r2SCAN+D3(BJ)-ATM gives the Al2 As1 P1(110) surface (I4̄2d) (3.9 Å film) an EA of 3.63 eV.
HSEsol gives the Hg1 S2 Zn1(010) surface (Pmc2₁) (20.7 Å film) an EA of 4.56 eV.
HSE06 gives the F2 Ni1 Pd1(112̄0) surface (R3̄m) (8.6 Å film) (remark: doubtful) an EA of 4.53 eV.
r²SCAN gives a sheet of TlCrO2Cl2 (Pmm2) (1 layer) (remark: doubtful) an EA of 5.63 eV.
optPBE-vdW predicts that the (010) surface of Al2BAs3 (Imm2) (17.1 Å film) has an EA of 4.17 eV.
r2SCAN+rVV10 predicts that S substituting for Br (next to 1 Ca and 2 Pb) in a sheet of Ca2PbBr6 (1 in 18) has an EA of 6.60 eV.
r²SCAN gives the (010) surface of LaBiO3 (P21/c) (9.5 Å film) an EA of 1.83 eV.
HSE06+D3(BJ) predicts that a sheet of Cu2MoCl6 (R3) (1 layer) (remark: doubtful) has an EA of 6.05 eV.
HISS predicts that the Au2 P1 Rb1 Se4(100) surface (I222) (12.8 Å film) has an EA of 2.88 eV.
HISS gives a neutral In vacancy in a sheet of InCrS3 (20-atom cell) (remark: doubtful) an EA of 6.66 eV.
sX-LDA predicts that a slab cut parallel to the (112̄0) plane of B1 Rb1 S2 (about 8 Å thick, with Na for the outermost Rb) has an EA of 2.13 eV.
PBEsol predicts that the Bi1 Na1 Rb1 Tl1(112̄0) surface (R3m) (10.6 Å film) has an EA of 2.38 eV.
v2-sregTM gives the Nb1 O4 V1(001) surface (P2/c) (10.0 Å film) an EA of 4.51 eV.
HSE06 predicts that the Cd3 S2 Te1(010) surface (Fdd2) (19.2 Å film) has an EA of 4.22 eV.
r²SCAN gives the K2 P1 Rb1(110) surface (Fm3̄m) (8.4 Å film) an EA of 2.18 eV.
r²SCAN predicts that the Cs1 Se2 V1(001) surface (C2/c) (10.6 Å film) has an EA of 3.93 eV.